Calculated properties

crystal  symmetry  case  theory  remark  result
Ba2TaO4  I4/mmm  -  r2SCAN  -  average volume per atom 16.0 Å^3/atom
Ga5As3S3  Pmm2  As on S's site, site 2h at 0.5 0.34 0.27  DD-RSH-CAM  further charges may be stable  trap level E_t − E_v (0/-) 0.62 eV; trap depth E_c − E_t (0/-) 1.36 eV
Na2PdCl6  R-3  -  r²SCAN+rVV10  -  E_hull 12 meV atom⁻¹; cohesive energy per atom 2.93 eV per atom; density ρ 2.95 g/cm3
Ca3Al2As4  No. 15  antisite Al on the As sublattice, Wyckoff position 8f (0.11, 0.33, 0.48)  HSE06  -  trap level E_t − E_v (2+/+) 0.12 eV; trap depth E_c − E_t (2+/+) 1.61 eV; trap level E_t − E_v (+/0) 0.46 eV; trap depth E_c − E_t (+/0) 1.27 eV; trap level E_t − E_v (0/-) 0.58 eV; trap depth E_c − E_t (0/-) 1.15 eV